Calculated properties

Formula & Case & Theory & Remark & Centroid of the minority-spin Mn d resonance in the conduction band, measured from the valence band maximum [eV] & Bottom of the minority-spin Mn d level in the conduction band above the valence band edge [eV] & Upper edge of the minority-spin Mn d resonance in the conduction band relative to the VBM [eV] & Occupancy of the minority-spin Mn d resonance in the conduction band [%] & Percentage of the minority-spin Mn d level in the conduction band residing on the Mn atom [%] \\
\hline
2H-WS2 (P63/mmc) with Mn on 4.17% of the W sites (7.7×10²⁰ cm⁻³) & bulk layered crystal, periodic array of neutral dopants, at the undoped r2SCAN+rVV10 lattice, site symmetry mm2, no spin-orbit coupling & r2SCAN on r2SCAN+rVV10 geometries & not checked against measurements; another form is close in energy, and other methods may prefer it; the valence band edge is ill-defined & 1.49 & 0.95 & 1.88 & 0.0 & 49 \\